Calculated properties

[GGA-PBEsol] Al3Ta [I4/mmm, no. 139], random vacancies on the Al sublattice, D022 structure, 6.2 per 100 lattice sites, or 8% of the Al sites: typical Ta–Ta NN distance = 3.75 Å, typical separation of Ta from its nearest Al neighbour = 2.66 Å, typical Al–Al NN distance = 2.68 Å
[GGA-PBEsol] TaSi2 [P6222], randomly placed Si atoms on Ta sites, 3.2 per 100 lattice sites, or 10% of the Ta sites (remark: many defects may have changed form on relaxing): typical Ta–Ta NN distance = 3.21 Å, typical separation of Ta from its nearest Si neighbour = 2.59 Å, typical Si–Si NN distance = 2.54 Å